First-principles data

Task: estimate the MVS result for MnNi (space group P4/mmm).
Answer: calculated bandgap energy 0.0 eV
Experiment gives MnNi (L1_0, P4/mmm) a band gap of 0 eV (a metal, no gap).

Q: What does r2SCAN+SOC give for ordered HfZrMo0.75W0.25Ir (space group P-43m)?
A: The calculated bandgap energy is 0.0 eV.

Task: estimate the RS-DDH result for GdOH (space group R-3m) (on the lattice of AcOH).
Answer: calculated bandgap energy 4.4 eV

Q: What does HSE06 give for Ag2HgSnSSe3 (space group Cm)?
A: The calculated bandgap energy is 0.5 eV.

Q: What does HSE06 give for TiAu2K2Se4 (space group C222)?
A: The calculated bandgap energy is 1.6 eV.

Q: What does LDA give for MnI3 (space group P63/mcm) (spins up-up-down-down)?
A: The calculated bandgap energy is 0.0 eV.

Q: What does HISS give for Mo3Pt5 (space group Pmm2) (+3.6% uniaxial strain along [100])?
A: The calculated bandgap energy is 0.0 eV.

Task: estimate the r2SCAN result for VBaAs2O8 (space group C2/m) (at 5 GPa).
Answer: calculated bandgap energy 0.6 eV

Task: estimate the PBEsol result for ZnPt2Mn (space group R-3m).
Answer: calculated bandgap energy 0.0 eV

Q: What does vdW-DF2 give for Sn3MgPbSe2Te3 (space group Amm2)?
A: The calculated bandgap energy is 0.3 eV.

Task: estimate the HSE06 result for CaBAsO5 (space group P3121).
Answer: calculated bandgap energy 5.3 eV

Q: What does PBEsol give for GaRu2La (space group Cmcm) (on the lattice of LaRu2Si)?
A: The calculated bandgap energy is 0.0 eV.